First-principles data

When Pb_Bi in ordered BiSbSe0.5Te2.5 (C2/m, no. 12) (substituted fraction x = 1/6) is calculated with r2SCAN+rVV10, the energy of substitution is 0.14 eV. When Ti substituting for Zr in Zr2Br5Cl (Amm2) (1 in 8) is calculated with vdW-DF2 (remark: doubtful: it includes the strain energy of another functional's geometry), the energy of substitution is 0.35 eV. We ran r²SCAN on Br_Se in Cd7S5Se2 (I-4m2, no. 119) (substituted fraction x = 1/4) and found that its energy of substitution is 0.89 eV. When In_Zn in ZnN6 (P1, no. 1) (substituted fraction x = 1/4) is calculated with vdW-DF-cx (remark: doubtful: it includes the strain energy of another functional's geometry), the energy of substitution is 1.52 eV. When Sb_Ti in Tl3TiOF5 (P1, no. 1) (substituted fraction x = 1/4) is calculated with r2SCAN+rVV10 (remark: doubtful: it includes the strain energy of another functional's geometry), the energy of substitution is 7.34 eV. When Tl_Al in Fe2Al3Si (Fd-3m, no. 227) (substituted fraction x = 1/12) is calculated with PBEsol, the energy of substitution is 2.12 eV. We ran r2SCAN+rVV10 on Hf substituting for Ti in ZrTiMoIr (F-43m) (1 in 8) and found that its energy of substitution is 0.04 eV. We ran optB86b-vdW on Sn_In in a sheet of indium monosulfide (InS) (substituted fraction x = 1/18) (remark: doubtful: it includes the strain energy of another functional's geometry) and found that its energy of substitution is 1.14 eV. We ran HSE06 on Ca_Sr in SrPtAs (I4_1md, no. 109) (substituted fraction x = 1/10) (remark: doubtful: it includes the strain energy of another functional's geometry) and found that its energy of substitution is 0.06 eV. We ran HSE06 on Zn_Li in lithium triniobate (LiNb3O8) (P2_1/m, no. 11) (substituted fraction x = 1/4) (remark: doubtful: it includes the strain energy of another functional's geometry) and found that its energy of substitution is 2.64 eV. We ran BLYP on In_V (site 2 of 2) in WV2IrO8 (Imm2, no. 44) (substituted fraction x = 1/6) (remark: doubtful: it includes the strain energy of another functional's geometry) and found that its energy of substitution is 3.61 eV. When Mg_Ca in ordered Sr0.5Ca0.5Si2 (I-4m2, no. 119) (substituted fraction x = 1/5) is calculated with PBEsol, the energy of substitution is 1.97 eV. We ran SevenNet-0 (machine-learned potential) on Zn_In (site 1 of 3) in Au4In7Bi (P-43m, no. 215) (substituted fraction x = 1/14) and found that its energy of substitution is 0.21 eV. We ran LDA on Se substituting for S (next to 3 Cu and 1 Ge) in Cu2GeS3 (Imm2) (1 in 15) (remark: doubtful: it includes the strain energy of another functional's geometry) and found that its energy of substitution is 0.60 eV. We ran r2SCAN-L on P_C (site 1 of 6) in TiHf4NbC6 (P3m1, no. 156) (substituted fraction x = 1/24) (remark: doubtful: it includes the strain energy of another functional's geometry) and found that its energy of substitution is 1.04 eV. We ran HSE06 on Na_Y (15-fold site) in Mn5Si3-type Y5Si3 (substituted fraction x = 1/20) and found that its energy of substitution is 1.89 eV. We ran SevenNet-l3i5 (machine-learned potential) on Hf_Y (next to 3 N) in Y8CN3 (R-3m, no. 166) (substituted fraction x = 1/32) and found that its energy of substitution is 0.07 eV. When As_O (next to 1 Ru) in layered perovskite distrontium ruthenate (I4/mmm, no. 139) (substituted fraction x = 1/20) is calculated with HSE06 (remark: doubtful: it includes the strain energy of another functional's geometry), the energy of substitution is 6.01 eV. We ran r²SCAN on Pd_Ni in Rh3NiZn4 (P4/mmm, no. 123) (substituted fraction x = 1/4) and found that its energy of substitution is -0.64 eV. We ran r²SCAN on Tl_Al in Nb3Al2C (P4_132, no. 213) (substituted fraction x = 1/8) and found that its energy of substitution is 1.67 eV. We ran HSE06 on Ga_Sb (4-fold site) in Sr2PdCu4Sb3 (C222, no. 21) (substituted fraction x = 1/9) and found that its energy of substitution is 0.85 eV. We ran MACE-MPA-0 (machine-learned potential) on Ag_Sr in SrCuO2 (Cmcm, no. 63) (substituted fraction x = 1/8) and found that its energy of substitution is 5.57 eV. We ran r2SCAN+D3(BJ) on Ta_Zr in Zr2Ti3Ir (R-3m, no. 166) (substituted fraction x = 1/8) and found that its energy of substitution is 0.34 eV. We ran HSE06 on Sb_Ge (next to 4 Ir and 2 Pt) in Ir3PtGe4 (Pm, no. 6) (substituted fraction x = 1/16) and found that its energy of substitution is 0.20 eV. When As substituting for S (next to 1 Ti and 2 Zr) in a sheet of Zr3TiS8 (1 in 24) is calculated with BEEF-vdW (remark: doubtful: it includes the strain energy of another functional's geometry), the energy of substitution is 2.61 eV. We ran r2SCAN+D3(BJ) on Cl substituting for S (2-fold site) in KAsS3 (P1) (1 in 18) and found that its energy of substitution is 0.17 eV. We ran MACE-MPA-0 (machine-learned potential) on Sb substituting for As in Sr5BiAs2 (Fmmm) (1 in 8) and found that its energy of substitution is 0.45 eV. We ran HSE06 on Ni_Bi in copper bismuthate (Bi2CuO4) (P4/ncc, no. 130) (substituted fraction x = 1/8) (remark: not the ground state; doubtful) and found that its energy of substitution is 1.58 eV. We ran PET-MAD-S 1.6 (machine-learned potential) on Cu substituting for Zn in Au2ZnAt4 (P-42m) (1 in 4) and found that its energy of substitution is 0.86 eV. We ran LDA on I_Se in TiPt2S5Se (P3m1, no. 156) (substituted fraction x = 1/4) (remark: doubtful: it includes the strain energy of another functional's geometry) and found that its energy of substitution is -0.24 eV. When I_S (next to 1 Ag, 2 Y and 1 Zr) in YAgZrS4 (Imma, no. 74) (substituted fraction x = 1/16) is calculated with SevenNet-l3i5 (machine-learned potential), the energy of substitution is 0.57 eV. We ran HSE06 on B substituting for N (next to 3 Hf and 3 Sc) in Sc5Hf3N8 (R-3m) (1 in 16) and found that its energy of substitution is 3.22 eV.